DFT results

Q: What does r²SCAN give for Sc11Pt4Au9 (Cmmm, orthorhombic)?
A: The NN Sc–Pt separation is 2.67 Å, the NN Pt–Au separation is 2.84 Å and the NN Sc–Au separation is 2.87 Å.

Task: estimate the r2SCAN+U result for FeNb3(PO4)6 (R3).
Answer: average Bader volume per Fe atom 7.3 Å^3, average Bader volume per Nb atom 8.8 Å^3, average Bader volume per P atom 2.8 Å^3 and average Bader volume per O atom 16.4 Å^3